First-principles data

1. LiBaP [P-6m2]: GW (G0W0@PBE) theoretical smallest direct gap 1.149 eV